Calculations on B3AsSe2 (R3m) (scheme: MBD, parts: layers) with HSE06+MBD (on r2SCAN+rVV10's structures, with its gain from restacking) yield a HSE06+MBD exfoliation energy of 16.2 meV Å⁻².